r²SCAN predicts that SrCa4Al5Sn (No. 187) has a C11 of 81.7 GPa, a C12 of 27.8 GPa, a C13 of 21.8 GPa, a C33 of 83.9 GPa and a C44 of 21.7 GPa.
r²SCAN gives auerbakhite (Tl2MnAs2S5) a C44 of 10.4 GPa, a C55 of 13.3 GPa and a C66 of 17.3 GPa.
r²SCAN gives Y2Rh2Sn3 (No. 12) a C44 of 68.4 GPa, a C55 of 48.6 GPa, a C66 of 43.4 GPa, a C15 of 4.5 GPa, a C25 of -7.3 GPa and a C35 of 17.8 GPa.
r²SCAN predicts that CaPdPtIn5 (No. 44) has a C44 of 32.0 GPa, a C55 of 23.9 GPa and a C66 of 33.0 GPa.
r²SCAN gives Y3V2N6 (No. 139) a C11 of 302 GPa, a C12 of 174 GPa, a C13 of 99.1 GPa, a C33 of 369 GPa, a C44 of 85.5 GPa and a C66 of 161 GPa.
r²SCAN gives CaB4O6F2 (No. 2) a C44 of 7.2 GPa, a C55 of 9.9 GPa, a C66 of 65.6 GPa, a C14 of -7.1 GPa, a C15 of 2.9 GPa and a C16 of -18.0 GPa.
r2SCAN+rVV10 gives Nb2MoSe6 (No. 12) a C11 of 53.3 GPa, a C12 of 15.8 GPa, a C13 of 43.5 GPa, a C22 of 136 GPa, a C23 of 19.5 GPa and a C33 of 72.5 GPa.
r²SCAN predicts that Ba2La2Ge4O13 (No. 15) has a C11 of 135 GPa, a C12 of 47.0 GPa, a C13 of 49.3 GPa, a C22 of 107 GPa, a C23 of 55.8 GPa and a C33 of 106 GPa.
r²SCAN gives Hf4CoNiP2 (No. 6) a C46 of 8.9 GPa.
r²SCAN gives Ba2Cu3F12 (No. 2) a C11 of 95.3 GPa, a C12 of 51.5 GPa, a C13 of 45.6 GPa, a C22 of 119 GPa, a C23 of 47.3 GPa and a C33 of 78.0 GPa.
r²SCAN predicts that Mn3Co (No. 123) has a C11 of 180 GPa, a C12 of 91.8 GPa, a C13 of 71.1 GPa, a C33 of 164 GPa, a C44 of 103 GPa and a C66 of 119 GPa.
r²SCAN gives Mg2CuGa6 (No. 12) a C44 of 10.7 GPa, a C55 of 9.9 GPa, a C66 of 10.8 GPa, a C15 of 5.7 GPa, a C25 of -6.8 GPa and a C35 of -0.5 GPa.
r2SCAN+rVV10 gives Tl2CO3 (C2/m) a C44 of 6.1 GPa, a C55 of 11.6 GPa, a C66 of 7.7 GPa, a C15 of -2.6 GPa, a C25 of 3.3 GPa and a C35 of -5.3 GPa.
r²SCAN predicts that Sc2Pd2Au (No. 127) (remark: elastically unstable) has a C11 of 141 GPa, a C12 of 145 GPa, a C13 of 92.0 GPa, a C33 of 149 GPa, a C44 of 42.2 GPa and a C66 of 40.2 GPa.
r2SCAN+rVV10 gives Ti3NbS8 (No. 166) a C11 of 155 GPa, a C12 of 33.2 GPa, a C13 of 11.0 GPa, a C33 of 42.0 GPa, a C44 of 5.2 GPa and a C14 of 0.6 GPa.
r²SCAN predicts that SmRuSi (No. 129) has a C11 of 209 GPa, a C12 of 70.6 GPa, a C13 of 61.6 GPa, a C33 of 111 GPa, a C44 of 36.6 GPa and a C66 of 107 GPa.